MS1 gives the (100) face of Sc2Pd2Sn (P4/mbm, no. 127) (3.7 Å film) a DOS near E_F (about ±0.2 eV) of 0.426 states/eV per atom.
r²SCAN gives a neutral missing Ba atom (v_Ba) in Ba2SrUO6 (R-3, no. 148) (30-atom cell, from the pure elements) (remark: doubtful: it includes the strain energy of another functional's geometry) a defect formation energy of 8.98 eV.